Calculated properties

compound & case & functional & remark & log10(net TOF / s⁻¹) at 150 °C, without competing reactions & log10(net TOF / s⁻¹) at 250 °C, without competing reactions & log10(net TOF / s⁻¹) at 350 °C, without competing reactions & log10(net TOF / s⁻¹) at 450 °C, without competing reactions \\
\hline
a-SiO2 surface covered with fluorine at 4.1 atoms/nm² & reaction RuO4 → RuO4* (with its Ru=O added across a bond of the surface's Si, which opens), 1.45 nm² surface unit cell, gas-phase pressure of 10 Pa & transition-state theory on rev-vdW-DF2//r2SCAN+rVV10 & this method missed its lab check on sticking probabilities; a higher saddle may lie on the way; an unconfirmed saddle; one patch of a glass that a learned potential made; the product can fall back, so it assumes a further step that takes 1 s; the product is barely a minimum; the slab has a lower form; with estimated vibrations & -20.8 & -19.2 & -18.2 & -17.3 \\